1. Ca1 Li1 N1 [P4<sub>2</sub>/mmc, #131]: r2SCAN direction-averaged lattice contribution to the thermal conductivity at room temperature 11.28 W/mK, 300 K lattice thermal conductivity (LTC) transverse to the c axis 12.18 W/mK, c-axis lattice thermal conductivity at room temperature 9.470 W/mK, κ<sub>l</sub>,avg (300 K, no isotope scattering) 11.66 W/mK